First-principles data

1. Li3AlF6 [C2/m], (11-1) surface: r²SCAN surface energy 0.30 J/m2
2. (0001)-oriented HfFe₉Ge₄Si₂Bi surface [R3m, No. 160]: r²SCAN surface energy 0.69 J/m2
3. (110)-oriented V₉Mn₁₂InGa₂ surface [I4/mmm, No. 139]: r²SCAN surface energy 1.92 J/m2
4. (0001)-oriented NaBaAsO₄ surface [P3m1, No. 156]: r²SCAN surface energy 0.58 J/m2
5. Nd2MgTiO6 [P21/c], (11-3) surface: r²SCAN surface energy 1.34 J/m2
6. (100)-oriented K₃BSe₃ surface [P2₁/m, No. 11]: r²SCAN+rVV10 surface energy 0.28 J/m2
7. (111)-oriented TmFePd₆ surface [P4/mmm, No. 123]: r²SCAN surface energy 1.71 J/m2
8. (201)-oriented Nb₆Mn₆ZnGaSi₄ surface [C2/m, No. 12]: r²SCAN surface energy 2.14 J/m2
9. (100)-oriented Bi₂Po₂Te surface [Pnma, No. 62]: r²SCAN+rVV10 surface energy 0.20 J/m2
10. (0001)-oriented MgMn₃Te₆ surface [P3̄1c, No. 163]: r²SCAN surface energy 0.32 J/m2
11. (312)-oriented Cr₃TeSe₂ surface [Cmcm, No. 63]: r²SCAN+rVV10 surface energy 0.68 J/m2
12. (101̄4)-oriented MgAl₃SbO₈ surface [R3̄m, No. 166]: r²SCAN surface energy 0.51 J/m2
13. (101̄3)-oriented Ti₅B₄S₃ surface [P6̄m2, No. 187]: PBEsol surface energy 2.43 J/m2
14. (101̄4)-oriented NaYS₂ surface [R3̄m, No. 166]: r²SCAN surface energy 0.51 J/m2
15. Mn2MoF7 [P21], (10-1) surface: r²SCAN+U surface energy 0.49 J/m2
16. (113)-oriented V₇Tc₇Ni₃Al₄B₁₄ surface [Amm2, No. 38], NM calculation: r²SCAN surface energy 2.47 J/m2